* Bi3SnTa3WO16 (P-1): DFT-r2SCAN K0 99 GPa
* TaW3 (Fm-3m), (110) surface: r2SCAN+rVV10 electron work function 4.89 eV
* Ca18Ac9P8NBr36 (P3m1): DFT-r2SCAN volume per atom 33.9 A^3/atom
* (31-1) Th2Ta2C3 surface (C2/m): DFT-PBEsol electron work function 3.02 eV
* Ag4PbHgZn4(AsO4)6 (C2): an optimally tuned hybrid (PBE-based) SR exact-exchange weight from optimal tuning 43.0 %, spread Ω of the Wannier function used in the optimal tuning 0.92 Å²
* BaTb2Ir6 (P-3m1): DFT-r2SCAN (remark: 4f moments left out) net magnetic moment μ 0.00 Bohr magnetons per atom
* ErTmAu2 (Amm2): DFT-r2SCAN E_f -1.00 eV per atom
* ZrPo3 (P21/m): r2SCAN+D4 volume per atom 32.7 A^3/atom
* Mg2ZnTeSe2 (Imm2): r2SCAN+rVV10 volume per atom 26.9 A^3/atom
* K2Pd3Se4 (Fmmm): DFT-r2SCAN volume per atom 25.9 A^3/atom
* (010) Ge2NbOF7 surface (Pc): r2SCAN+rVV10 E_surf 0.38 J m⁻²
* CsTaS2 (P63/mmc): r2SCAN+rVV10 modulus of rigidity 50 GPa, elastic modulus 125 GPa
* Zn4Re2Te3O20 (P-3): DFT-HSE06 theoretical minimum vertical gap between the valence and conduction bands 1.83 eV, theoretical fundamental gap including spin–orbit effects 1.80 eV
* LaMnSi (P4/nmm): DFT-HSE06 volume per atom 22.8 A^3/atom
* SrCa6Ir (C2/c): DFT-r2SCAN modulus of rigidity 10 GPa, elastic modulus 24 GPa
* CsVF3 (R-3m): r2SCAN+U maximum local magnetic moment 2.26 μB, net magnetization 0.00 T, energy gain of the FM state over the most stable alternative spin configuration -76 meV per magnetic atom